DFT results

1. polar orthorhombic (Pca21) Hf0.5Zr0.5O2 with Y on 3.12% of the cation sites and Ta on 3.12% of the cation sites, stress-free, one quasi-random Hf15Zr15YTaO64 cell, single domain, axis 1 the long one and 3 along the polarization as counted from fluorite: r2SCAN+rVV10 (remark: not checked against measurements) piezoelectric charge constant d33 -2.4 pm/V, piezoelectric charge constant d31 -2.8 pm/V, piezoelectric charge constant d32 -2.3 pm/V, piezoelectric charge constant d15 -2.7 pm/V, piezoelectric charge constant d24 7.5 pm/V, thin-film piezoelectric coefficient d33,f along c, substrate-clamped -4.05 pm/V
2. w-AlN:Y with Y at 16.7% of cation sites, stress-free, Al$_{40}$Y$_8$N$_{48}$ SQS supercell, one configuration, monodomain: DFT (LDA) (remark: the same calculation in r2SCAN+rVV10 missed its lab check) piezoelectric charge constant d33 11.5 pm/V, piezoelectric charge constant d31 -4.9 pm/V, piezoelectric charge constant d15 -4.7 pm/V, thin-film piezoelectric coefficient d33,f along c, substrate-clamped 7.12 pm/V
3. Lu,Nb-codoped polar orthorhombic HfO$_2$ (Pca2₁) with 6.25% Lu and 6.25% Nb on the cation sites, zero stress, single Hf$_{28}$Lu$_2$Nb$_2$O$_{64}$ SQS, single domain, axis 1 ∥ long axis, axis 3 ∥ P (fluorite reference): DFT-HSE06 (remark: not checked against measurements) piezoelectric charge constant d33 -1.6 pm/V, piezoelectric charge constant d31 -4.8 pm/V, piezoelectric charge constant d32 -1.5 pm/V, piezoelectric charge constant d15 -3.8 pm/V, piezoelectric charge constant d24 6.2 pm/V, thin-film piezoelectric coefficient d33,f along c, substrate-clamped -3.25 pm/V
4. polar orthorhombic (Pca21) Hf0.5Zr0.5O2 with Al on 18.8% of the cation sites and compensating vacancies on 4.69% of the O sites, stress-free, one quasi-random Hf13Zr13Al6O61 cell, single domain, axis 1 the long one and 3 along the polarization as counted from fluorite: DFT-PBEsol (remark: not checked against measurements) piezoelectric charge constant d33 -4.4 pm/V, piezoelectric charge constant d31 -0.6 pm/V, piezoelectric charge constant d32 -1.2 pm/V, piezoelectric charge constant d15 -0.9 pm/V, piezoelectric charge constant d24 6.3 pm/V, thin-film piezoelectric coefficient d33,f along c, substrate-clamped -4.94 pm/V
5. w-AlN:Gd with Gd at 4.17% of cation sites, stress-free, Al$_{46}$Gd$_2$N$_{48}$ SQS supercell, one configuration, monodomain: DFT (LDA) (remark: the same calculation in r2SCAN+rVV10 missed its lab check) piezoelectric charge constant d33 6.8 pm/V, piezoelectric charge constant d31 -2.9 pm/V, piezoelectric charge constant d15 -3.7 pm/V, thin-film piezoelectric coefficient d33,f along c, substrate-clamped 4.90 pm/V
6. Lu,Nb-codoped polar orthorhombic HfO$_2$ (Pca2₁) with 12.5% Lu and 12.5% Nb on the cation sites, zero stress, single Hf$_{24}$Lu$_4$Nb$_4$O$_{64}$ SQS, single domain, axis 1 ∥ long axis, axis 3 ∥ P (fluorite reference): DFT-r2SCAN (remark: not checked against measurements) piezoelectric charge constant d33 -1.6 pm/V, piezoelectric charge constant d31 -5.8 pm/V, piezoelectric charge constant d32 -2.0 pm/V, piezoelectric charge constant d15 -4.4 pm/V, piezoelectric charge constant d24 8.2 pm/V, thin-film piezoelectric coefficient d33,f along c, substrate-clamped -3.65 pm/V
7. w-AlN:B with B at 4.17% of cation sites, stress-free, Al$_{46}$B$_2$N$_{48}$ SQS supercell, one configuration, monodomain: DFT-HSE06 (remark: the same calculation in r2SCAN+rVV10 missed its lab check) piezoelectric charge constant d33 5.0 pm/V, piezoelectric charge constant d31 -2.1 pm/V, piezoelectric charge constant d15 -2.3 pm/V, thin-film piezoelectric coefficient d33,f along c, substrate-clamped 3.85 pm/V
8. wurtzite AlN with 4.17% Sr and 4.17% Si on the cation sublattice, stress-free, Al$_{44}$Sr$_2$Si$_2$N$_{48}$ SQS supercell, one configuration, monodomain: DFT-HSE06 (remark: the same calculation in r2SCAN+rVV10 missed its lab check) piezoelectric charge constant d33 5.6 pm/V, piezoelectric charge constant d31 -2.2 pm/V, piezoelectric charge constant d15 -3.3 pm/V, thin-film piezoelectric coefficient d33,f along c, substrate-clamped 4.20 pm/V
9. wurtzite AlN with 25% Sc on the cation sublattice, the Sc atoms occupying only every other basal plane, Al$_{36}$Sc$_{12}$N$_{48}$ supercell, zero stress, monodomain: DFT (LDA) piezoelectric charge constant d33 13.8 pm/V, piezoelectric charge constant d31 -5.3 pm/V, piezoelectric charge constant d15 -3.6 pm/V, thin-film piezoelectric coefficient d33,f along c, substrate-clamped 8.17 pm/V
10. wurtzite GaN with 4.17% Be and 4.17% Sn on the cation sublattice, stress-free, Ga$_{44}$Be$_2$Sn$_2$N$_{48}$ SQS supercell, one configuration, monodomain: r2SCAN+rVV10 (remark: this method missed its lab check) piezoelectric charge constant d33 2.7 pm/V, piezoelectric charge constant d31 -1.4 pm/V, piezoelectric charge constant d15 -3.2 pm/V, thin-film piezoelectric coefficient d33,f along c, substrate-clamped 2.02 pm/V
11. Gd-doped polar orthorhombic Hf$_{0.25}$Zr$_{0.75}$O$_2$ (Pca2₁) with Gd on 12.5% of cation sites and charge-compensating vacancies on 3.12% of O sites, zero stress, single Zr$_{21}$Hf$_7$Gd$_4$O$_{62}$ SQS, single domain, axis 1 ∥ long axis, axis 3 ∥ P (fluorite reference): DFT-PBEsol (remark: not checked against measurements; the polar phase is strongly distorted; a more distorted form of the stress-free polar phase is lower; uncertain, as one strain is very soft; linear only in small strains; functionals disagree widely) piezoelectric charge constant d33 -0.5 pm/V
12. polar orthorhombic (Pca21) HfO2 with Gd on 3.12% of the cation sites and F on 1.56% of the anion sites, stress-free, one quasi-random Hf31GdO63F cell, single domain, axis 1 the long one and 3 along the polarization as counted from fluorite: r2SCAN+rVV10 (remark: not checked against measurements) piezoelectric charge constant d33 -2.2 pm/V, piezoelectric charge constant d31 -2.5 pm/V, piezoelectric charge constant d32 -1.8 pm/V, piezoelectric charge constant d15 -2.4 pm/V, piezoelectric charge constant d24 6.6 pm/V, thin-film piezoelectric coefficient d33,f along c, substrate-clamped -3.54 pm/V
13. w-Ga$_{0.75}$Sc$_{0.25}$N:La with La at 8.33% of cation sites, stress-free, Ga$_{32}$Sc$_{12}$La$_4$N$_{48}$ SQS supercell, one configuration, monodomain: DFT (LDA) (remark: the same calculation in r2SCAN+rVV10 missed its lab check) piezoelectric charge constant d33 15.4 pm/V, piezoelectric charge constant d31 -6.0 pm/V, piezoelectric charge constant d15 -6.3 pm/V, thin-film piezoelectric coefficient d33,f along c, substrate-clamped 9.18 pm/V
14. w-GaN:Nd with Nd at 4.17% of cation sites, stress-free, Ga$_{46}$Nd$_2$N$_{48}$ SQS supercell, one configuration, monodomain: r2SCAN+rVV10 (remark: this method missed its lab check) piezoelectric charge constant d33 3.2 pm/V, piezoelectric charge constant d31 -1.7 pm/V, piezoelectric charge constant d15 -3.9 pm/V, thin-film piezoelectric coefficient d33,f along c, substrate-clamped 2.30 pm/V
15. wurtzite AlN with In on 8.33% of the cation sites, with the dopants confined to every second basal plane, stress-free, Al44In4N48 cell, single domain: DFT-PBEsol (remark: the same calculation in r2SCAN+rVV10 missed its lab check) piezoelectric charge constant d33 5.7 pm/V, piezoelectric charge constant d31 -2.5 pm/V, piezoelectric charge constant d15 -3.5 pm/V, thin-film piezoelectric coefficient d33,f along c, substrate-clamped 4.24 pm/V
16. polar orthorhombic (Pca21) HfO2 with La on 6.25% of the cation sites and Mo on 3.12% of the cation sites, stress-free, one quasi-random Hf29La2MoO64 cell, single domain, axis 1 the long one and 3 along the polarization as counted from fluorite: DFT (LDA) (remark: not checked against measurements) piezoelectric charge constant d33 -3.2 pm/V, piezoelectric charge constant d31 -2.7 pm/V, piezoelectric charge constant d32 -1.5 pm/V, piezoelectric charge constant d15 -2.0 pm/V, piezoelectric charge constant d24 8.5 pm/V, thin-film piezoelectric coefficient d33,f along c, substrate-clamped -4.60 pm/V
17. w-Al$_{0.67}$Sc$_{0.33}$N:La with La at 12.5% of cation sites, stress-free, Al$_{26}$Sc$_{16}$La$_6$N$_{48}$ SQS supercell, one configuration, monodomain: r2SCAN+rVV10 (remark: this method missed its lab check) piezoelectric charge constant d33 20.2 pm/V, piezoelectric charge constant d31 -8.4 pm/V, piezoelectric charge constant d15 -5.3 pm/V, thin-film piezoelectric coefficient d33,f along c, substrate-clamped 10.69 pm/V
18. scandium-doped wurtzite Zn$_{0.67}$Mg$_{0.33}$O (4.17% of the cation sites) with 2.08% compensating cation vacancies, stress-free, Zn$_{29}$Mg$_{16}$Sc$_2$O$_{48}$ SQS supercell, one configuration, monodomain: DFT-PBEsol (remark: the same calculation in r2SCAN+rVV10 missed its lab check; functionals disagree widely) piezoelectric charge constant d33 25.2 pm/V, thin-film piezoelectric coefficient d33,f along c, substrate-clamped 12.75 pm/V
19. wurtzite GaN with Dy on 33.3% of the cation sites, stress-free, one quasi-random Ga32Dy16N48 cell, single domain: DFT-r2SCAN (remark: the same calculation in r2SCAN+rVV10 missed its lab check) piezoelectric charge constant d33 13.8 pm/V, piezoelectric charge constant d31 -6.1 pm/V, piezoelectric charge constant d15 -5.2 pm/V, thin-film piezoelectric coefficient d33,f along c, substrate-clamped 7.39 pm/V
20. polar orthorhombic (Pca21) ZrO2 with Ge on 6.25% of the cation sites and uncompensated vacancies on 1.56% of the O sites, stress-free, one quasi-random Zr30Ge2O63 cell, single domain, axis 1 the long one and 3 along the polarization as counted from fluorite: DFT-HSE06 (remark: not checked against measurements) piezoelectric charge constant d33 -2.0 pm/V, piezoelectric charge constant d31 -5.0 pm/V, piezoelectric charge constant d32 -2.4 pm/V, piezoelectric charge constant d15 -7.7 pm/V, piezoelectric charge constant d24 9.2 pm/V, thin-film piezoelectric coefficient d33,f along c, substrate-clamped -3.97 pm/V
21. polar orthorhombic (Pca21) ZrO2 with Y on 12.5% of the cation sites, Ge on 6.25% of the cation sites and compensating vacancies on 3.12% of the O sites, stress-free, one quasi-random Zr26Y4Ge2O62 cell, single domain, axis 1 the long one and 3 along the polarization as counted from fluorite: DFT (LDA) (remark: not checked against measurements; the polar phase is strongly distorted; functionals disagree widely) piezoelectric charge constant d33 -5.4 pm/V, thin-film piezoelectric coefficient d33,f along c, substrate-clamped -3.84 pm/V
22. w-AlN:Sc with Sc at 41.7% of cation sites, stress-free, Al$_{28}$Sc$_{20}$N$_{48}$ SQS supercell, one configuration, monodomain: r2SCAN+rVV10 (remark: uncertain, as one strain is very soft; functionals disagree widely) piezoelectric charge constant d33 41.0 pm/V
23. Sb-doped polar orthorhombic Hf$_{0.5}$Zr$_{0.5}$O$_2$ (Pca2₁) with Sb on 12.5% of cation sites and charge-compensating vacancies on 3.12% of O sites, zero stress, single Hf$_{14}$Zr$_{14}$Sb$_4$O$_{62}$ SQS, single domain, axis 1 ∥ long axis, axis 3 ∥ P (fluorite reference): DFT-r2SCAN (remark: not checked against measurements; uncertain, as one strain is very soft; functionals disagree widely) piezoelectric charge constant d33 -16.0 pm/V
24. Sc/F co-substituted polar orthorhombic ZrO$_2$, Sc at 3.12% of the cation sublattice and F at 1.56% of the anion sublattice, zero stress, single Zr$_{31}$ScO$_{63}$F SQS, single domain, axis 1 ∥ long axis, axis 3 ∥ P (fluorite reference): DFT-r2SCAN (remark: not checked against measurements) piezoelectric charge constant d33 -1.7 pm/V, piezoelectric charge constant d31 -3.7 pm/V, piezoelectric charge constant d32 -2.9 pm/V, piezoelectric charge constant d15 -3.8 pm/V, piezoelectric charge constant d24 8.2 pm/V, thin-film piezoelectric coefficient d33,f along c, substrate-clamped -3.72 pm/V
25. wurtzite AlN with 16.7% Mg and 8.33% V on the cation sublattice, stress-free, Al$_{36}$Mg$_8$V$_4$N$_{48}$ SQS supercell, one configuration, monodomain: DFT (LDA) (remark: the same calculation in r2SCAN+rVV10 missed its lab check) piezoelectric charge constant d33 9.3 pm/V, piezoelectric charge constant d31 -3.6 pm/V, piezoelectric charge constant d15 -3.0 pm/V, thin-film piezoelectric coefficient d33,f along c, substrate-clamped 6.32 pm/V
26. Si,C-codoped wurtzite Al$_{0.75}$Sc$_{0.25}$N with 8.33% of the cation sites occupied by Si and 8.33% of the anion sites by C, stress-free, Al$_{32}$Sc$_{12}$Si$_4$C$_4$N$_{44}$ SQS supercell, one configuration, monodomain: DFT-r2SCAN (remark: the same calculation in r2SCAN+rVV10 missed its lab check) piezoelectric charge constant d33 14.9 pm/V, piezoelectric charge constant d31 -5.3 pm/V, piezoelectric charge constant d15 -2.0 pm/V, thin-film piezoelectric coefficient d33,f along c, substrate-clamped 9.51 pm/V
27. wurtzite GaN with 4.17% Ca and 2.08% Nb on the cation sublattice, stress-free, Ga$_{45}$Ca$_2$NbN$_{48}$ SQS supercell, one configuration, monodomain: DFT-PBEsol (remark: the same calculation in r2SCAN+rVV10 missed its lab check) piezoelectric charge constant d33 3.5 pm/V, piezoelectric charge constant d31 -1.7 pm/V, piezoelectric charge constant d15 -3.5 pm/V, thin-film piezoelectric coefficient d33,f along c, substrate-clamped 2.47 pm/V
28. Al-doped ferroelectric HfO$_2$ (Pca21, 12.5% cation substitution, 3.12% of O sites vacant for charge compensation) with dopants filling adjacent (001) cation planes one after another, unstressed Hf$_{28}$Al$_4$O$_{62}$ supercell, single-domain, long axis labelled 1, positive 3 along the polarization relative to the fluorite parent phase: DFT (LDA) (remark: not checked against measurements; uncertain, as one strain is very soft) piezoelectric charge constant d33 -1.6 pm/V, piezoelectric charge constant d31 -3.2 pm/V, piezoelectric charge constant d32 -1.4 pm/V, piezoelectric charge constant d15 -3.7 pm/V, piezoelectric charge constant d24 13.9 pm/V
29. wurtzite AlN with Zn on 4.17% of the cation sites and Ge on 4.17% of the cation sites, stress-free, one quasi-random Al44Zn2Ge2N48 cell, single domain: r2SCAN+rVV10 (remark: this method missed its lab check) piezoelectric charge constant d33 4.8 pm/V, piezoelectric charge constant d31 -2.0 pm/V, piezoelectric charge constant d15 -2.7 pm/V, thin-film piezoelectric coefficient d33,f along c, substrate-clamped 3.73 pm/V
30. Pca2₁ HfO$_2$ with Zr on 50% of cation sites, the dopants filling neighbouring cation planes one after another along a, unstressed Hf$_{16}$Zr$_{16}$O$_{64}$ supercell, single-domain, long axis labelled 1, positive 3 along the polarization relative to the fluorite parent phase: r2SCAN+rVV10 (remark: not checked against measurements) piezoelectric charge constant d33 -2.4 pm/V, piezoelectric charge constant d31 -2.4 pm/V, piezoelectric charge constant d32 -2.5 pm/V, piezoelectric charge constant d15 -2.5 pm/V, piezoelectric charge constant d24 7.2 pm/V, thin-film piezoelectric coefficient d33,f along c, substrate-clamped -3.93 pm/V
31. wurtzite GaN with 16.7% Mg and 16.7% Ti on the cation sublattice, stress-free, Ga$_{32}$Mg$_8$Ti$_8$N$_{48}$ SQS supercell, one configuration, monodomain: DFT-r2SCAN (remark: the same calculation in r2SCAN+rVV10 missed its lab check) piezoelectric charge constant d33 5.4 pm/V, piezoelectric charge constant d31 -2.3 pm/V, piezoelectric charge constant d15 -2.6 pm/V, thin-film piezoelectric coefficient d33,f along c, substrate-clamped 3.71 pm/V
32. wurtzite ZnO with 16.7% Na and 16.7% Ga on the cation sublattice, stress-free, Zn$_{32}$Na$_8$Ga$_8$O$_{48}$ SQS supercell, one configuration, monodomain: DFT (LDA) (remark: the same calculation in r2SCAN+rVV10 missed its lab check; the gap is narrow, which makes responses unsure) piezoelectric charge constant d33 14.1 pm/V, piezoelectric charge constant d31 -6.7 pm/V, piezoelectric charge constant d15 -13.6 pm/V, thin-film piezoelectric coefficient d33,f along c, substrate-clamped 6.81 pm/V